Computed values

## cubic Br3CsGe (221) surface, outermost layer a half-occupied layer of GeBr2, subsurface CsBr
r2SCAN+rVV10 results
mean tensile surface stress averaged over in-plane directions: -0.1 N/m

## alpha-N4Si3 [P31c], In_Si center, multiplicity 6, Wyckoff letter c, fractional position 0.08, 0.51, 0
r2SCAN with HSE06 band edges results
remark: further charges may be stable
zero-phonon transition energy for electron capture by the q = 0 defect: 5.13 eV
E_rel (e⁻ capture at q = 0): 0.79 eV
mean phonon energy ħω for electron capture at q = 0: 85 meV
lower bound on the Huang–Rhys factor S for electron capture in charge state 0: 9.2
classical barrier for electron capture by multiphonon emission at a center of charge 0: 5.99 eV
luminescence band maximum for radiative capture of an electron by the defect with charge 0: 4.34 eV

## samarium manganese silicide (SmMnSi2) [Cmcm], (150) face, outermost layer Mn, subsurface 2 Si
DFT-r2SCAN results
remark: 4f moments left out
on-site magnetic moment μ of the outermost Mn atoms: 3.69 μ_B

## GeHfO6Sr2 (110) surface [P4/mmm], outermost layer a half-occupied layer of O, subsurface Sr2HfGeO2
DFT-r2SCAN results
mean tensile surface stress (τ_11 + τ_22)/2: 0.2 N/m

## Mn(SO4)2 [C2/m], (100) surface, ending in O over S, O and 2 O, from the bulk band edges
r2SCAN+U+rVV10 results
E_vac − E_CBM: 7.70 eV

## monoclinic HfO2 [P21/c], F_i-Ca_Hf
DFT-r2SCAN results
remark: Ca_Hf–F_i can rearrange into a lower defect; F_i can rearrange into a lower defect
E_bind for Ca_Hf′′ + F_i′ ⇌ (Ca_Hf–F_i)′′′ (> 0 is attractive): 0.14 eV

## As3GeSi2 (20-1) surface [C2/m], outermost layer As, subsurface 2 As, from the bulk band edges
DFT-HSE06 results
ionization potential: 5.14 eV

## cubic O3Y2 [Ia-3], H_i-N_O
PBE0 results
ε(4+/3+) − E_v: 1.32 eV
ε(3+/0) − E_v: 1.63 eV
ε(0/2-) − E_v: 4.92 eV

## Br7Cs2Ge2Rb [C2/m], Ba_Cs center
r2SCAN+rVV10 with HSE06 band edges results
remark: further charges may be stable
unpaired-electron count n_unp at a net charge of +1: 0.00
unpaired-electron count n_unp at a net charge of 0: 1

## intermetallic Th2Ag (110) surface [I4/mcm], outermost layer a half-occupied layer of Ag, subsurface Th
DFT-r2SCAN results
surface energy per unit area: 1.25 J/m²

## CrGeO6Sb (110) surface [P42nm], outermost layer 3 O, subsurface Cr2Ge2Sb2O6
r2SCAN+U results
surface energy per unit area: 1.40 J/m²

## Sb2Te3 [C2/m], Sb_i center, in the growth regime where the defect forms most readily
r2SCAN+rVV10 with HSE06 band edges results
remark: further charges may be stable; From another starting structure this defect rearranged the whole cell, so a lower form exists, its energies are upper limits, and its levels may be wrong
formation energy at the VBM for charge state +3: 0.53 eV
formation energy at the VBM for charge state +2: 0.85 eV
formation energy at the VBM for charge state +1: 0.98 eV